- LaNi$_{2}$GeAs in I4mm: r²SCAN density 7.79 g/cm3, ΔE vs. competing phases 70 meV/atom, cohesive energy 4.81 eV per atom, electronic DOS g(E$_{F}$) 0.48 per eV per atom
- SrZrO3 in Pnma, (010) surface: r²SCAN specific surface energy 1.25 J/m^2
- Mg$_{2}$Zr$_{5}$O$_{12}$ in P$\bar{1}$: r²SCAN modulus of elasticity in shear 76 GPa, E 200 GPa
- AlTi$_{4}$Se$_{8}$ in F$\bar{4}$3m: r²SCAN density 4.89 g/cm3, ΔE vs. competing phases -3 meV/atom, cohesive energy 4.56 eV per atom, electronic DOS g(E$_{F}$) 0.18 per eV per atom